DFT results

Task: estimate the r²SCAN+D3(BJ) result for neutral antisite Nb on the vanadium sublattice in VNb3Ta4 [P4/mmm] (supercell of 32 atoms).
Answer: density of states within about 0.4 eV of the Fermi energy 1.335 states/eV per atom

Task: estimate the DFT-HSE06 result for IrTiSc (0 0 1) [Pnma] (7.7 Å thick film).
Answer: theoretical band-gap energy 0.0 eV

Task: estimate the DFT-PBEsol result for MgNiSn2 [Cmmm].
Answer: theoretical band-gap energy 0.0 eV

Task: estimate the PET-MAD-S 1.6 (machine-learned potential) result for a neutral Mg vacancy (site 1 of 2) in Mg4CdZnSe6 [P2/m] (24-atom cell, from the pure elements).
Answer: ΔEf 4.0 eV

Q: What does rVV10 give for Al5Cu2Ag [Cm]?
A: The density of states within about 0.4 eV of the Fermi energy is 0.287 states/eV per atom.

Task: estimate the HSE06+D3 result for SbAsO3 [P21/c].
Answer: avg. interlayer spacing 6.643 Å

Task: estimate the DFT (LDA) result for Br on the Se site (site 3 of 4) in In8Te3Se4S [P3m1] (1/12 substitution) (remark: doubtful: it includes the strain energy of another functional's geometry).
Answer: substitution energy 0.3 eV

Q: What does DFT-HSE06 give for ZnSr2O3 [C2/c]?
A: The theoretical band-gap energy is 4.2 eV.

Task: estimate the PET-OMat-S (machine-learned potential) result for InAg4 [I4/m].
Answer: average volume per atom 19 Å³/atom

Q: What does HSE06+D3 give for a sheet of Y2O2BrI [P4mm] (1 layer) (remark: doubtful)?
A: The electron affinity is 2.3 eV.

Task: estimate the DFT-HSE06 result for InTa4Se4S4 (0 0 1) [F-43m] (15.6 Å thick film).
Answer: theoretical band-gap energy 0.0 eV

Task: estimate the SCAN+rVV10 result for Ti on the Sb site in RhSbO4 [P21/c] (doped with 25% titanium).
Answer: M_tot per cell 1 Bohr magnetons and maximum site-projected spin moment 0.203 Bohr magnetons

Q: What does DFT-HSE06 give for the (001) surface of Mg8Ga [I4/mmm] (4.4 Å film)?
A: The theoretical band-gap energy is 0.0 eV.

Q: What does DFT-PBEsol give for Co3Ti (0001) [P63/mmc] (14.4 Å thick film)?
A: The maximum site-projected spin moment is 1.291 Bohr magnetons.

Task: estimate the DFT-PBEsol result for a neutral Pt monovacancy (next to 2 Pd, 8 Pt and 2 Ru) in PdPt6Ru [P4/mmm] (32-atom supercell, elemental reference states).
Answer: ΔEf 1.3 eV

Task: estimate the DFT-HSE06 result for Ir substituting for Ti in BaTiO3 [Amm2] (25% Ir).
Answer: theoretical max. energy gap near EF 1.383 eV, theoretical energy gap between occupied and unoccupied states 0.794 eV, M_tot per cell 1 Bohr magnetons and maximum site-projected spin moment 0.548 Bohr magnetons
As measured, BaTiO3 (P4mm) has a band gap of 3.3 eV (n-type).

Q: What does DFT-PBEsol give for the (10-10) surface of La2RuCo3 [P63/mmc] (13.3 Å film)?
A: The mean nearest-neighbour distance is 2.594 Å, the distance between the top and bottom atomic planes of the slab is 12.40 Å and the minimum distance between any two atoms is 2.339 Å.

Q: What does DFT-HSE06 give for the (110) surface of LaNb2O6 [C2/m] (3.7 Å film)?
A: The work function is 3.4 eV.

Task: estimate the r²SCAN+SOC result for GaZn3YLa3 [R3m].
Answer: density of states within about 0.4 eV of the Fermi energy 0.868 states/eV per atom

Q: What does DFT-PBEsol give for a neutral In interstitial in Mg3Rh3In [R-3m] (28-atom cell, from the pure elements)?
A: The ΔEf is -1.0 eV.

Q: What does AM05 give for a neutral Cl interstitial in RbCdInCl6 [P312] (27-atom cell, from the pure elements) (remark: doubtful: it includes the strain energy of another functional's geometry)?
A: The ΔEf is 0.8 eV.

Q: What does DFT-r2SCAN give for Ga4Ba3Si2 (1 1 0) [C2/m] (12.1 Å thick film)?
A: The work function is 3.1 eV.

Q: What does PBE0 give for SnHgRb2Te4 [I-42m]?
A: The theoretical max. energy gap near EF is 2.116 eV and the theoretical energy gap between occupied and unoccupied states is 2.116 eV.

Q: What does HSE06+D3(BJ) give for Ge substituting for S (site 3 of 3) in HfS3 [P21/m] (1 in 24)?
A: The theoretical energy gap between occupied and unoccupied states is 0.601 eV, the M_tot per cell is 2 Bohr magnetons and the maximum site-projected spin moment is 0.569 Bohr magnetons.

Q: What does DFT-HSE06 give for Rh on the Cu site in Cu2SrO2 [I41/amd] (1/12 substitution)?
A: The unit-cell parameter a is 5.516 Å, the cell length c is 9.781 Å, the mean distance between the dopant and its 2 nearest neighbours is 2.011 Å and the change in average atomic volume is 0.523 %.

Task: estimate the DFT-HSE06 result for a neutral Se monovacancy (site 2 of 6) in a sheet of Pt2SSe3 (supercell of 36 atoms).
Answer: theoretical max. energy gap near EF 0.892 eV and theoretical energy gap between occupied and unoccupied states 0.892 eV

Q: What does DFT-HSE06 give for Zn2RuTi3 [P4/mmm] (remark: doubtful: it includes the strain energy of another functional's geometry)?
A: The enthalpy of formation is -0.4 eV atom⁻¹.

Q: What does DFT-PBEsol give for Ga on the Ni site (next to 6 Te) in Ni2SbTe3 [P-3m1] (1/12 substitution)?
A: The substitution energy is 0.5 eV.

Q: What does SevenNet-0 (machine-learned potential) give for a neutral Hf vacancy in Hf2CSb [P63/mmc] (32-atom cell, from the pure elements)?
A: The ΔEf is 3.5 eV.

Q: What does DFT-r2SCAN give for neutral antisite Al on the Au sublattice (12-fold site) in Al2Au3 [R-3m] (Au-rich limit, 35-atom supercell)?
A: The ΔEf is 0.7 eV.

Q: What does DFT (LDA) give for Na on the Al site in calcium titanate-type Al2MgO4 (doped with 25% sodium)?
A: The theoretical max. energy gap near EF is 4.404 eV and the theoretical energy gap between occupied and unoccupied states is 0.000 eV.

Task: estimate the DFT (LDA) result for a neutral Se monovacancy in a sheet of VHfS2Se2 (36-atom supercell, elemental reference states) (remark: doubtful: it includes the strain energy of another functional's geometry).
Answer: ΔEf 1.1 eV